Computed values

compound; space group; system; functional; remark; result
cadmium chloride (CdCl2); No. 166; (0001) plane strained biaxially by -0.75%; PET-OMat-S+D3(BJ) (machine-learned potential); without LO-TO splitting; highest-frequency Γ mode without LO–TO splitting 224 cm^-1
Hf2SeTe3; P3m1; on the lattice of W2SeTe3; PBE+D3(BJ); -; "mean nearest-neighbour (NN) spacing 2.768 Å; average of the 6 shortest interatomic distances from the Hf site 2.792 Å"
CuMgO2; No. 187; -; TPSS; -; "mean density of states in a window of roughly ±0.2 eV centred on E_F 0.460 states/eV per atom; average v_F 2.893 10⁵ m/s"
half-Heusler PtTiGe; -; (001) plane strained biaxially by +1.6%; PET-MAD-S 1.6+D3(BJ) (machine-learned potential); -; cell volume per atom 17.5 Å³ per atom
AlGa3PAs3; No. 6; -; PET-OMAD-S (machine-learned potential); -; cell volume per atom 22.1 Å³ per atom
PtNi; No. 221; -; rSCAN; -; cell volume per atom 12.9 Å³ per atom
AuCuBrI; No. 25; 6 GPa; PET-OMAD-S (machine-learned potential); -; cell volume per atom 24.6 Å³ per atom
MoTi; No. 65; -0.8% uniaxial deformation along [010]; EAM (force field); doubtful: it relaxed to a cell whose proportions differ from the given one's by over 8%; "E_strain 0.733 meV/atom; uniaxial stress σ (positive in tension) -1.773 GPa"
PCoO3; P4mm; at 5 GPa; PBEsol; -; "a-axis length 3.529 Å; c-axis lattice parameter 3.886 Å; ρ 4.731 g/cm^3; mean nearest-neighbour (NN) spacing 1.847 Å; average of the 8 shortest interatomic distances from the P site 2.312 Å"
As4S3Te3; Immm; -; LDA; -; "ρ 5.938 g/cm^3; mean nearest-neighbour (NN) spacing 2.701 Å; a-axis length 4.085 Å; lattice parameter b 5.602 Å; c-axis lattice parameter 19.03 Å; average of the 6 shortest interatomic distances from the As site 2.791 Å"
TaMoS2Se2; P-6m2; -; PBE+D3(BJ); -; E_form -0.85 eV/atom
Zn2CaP2; No. 164; (0001) plane strained biaxially by -2%; SCAN; -; theoretical VBM–CBM gap 1.12 eV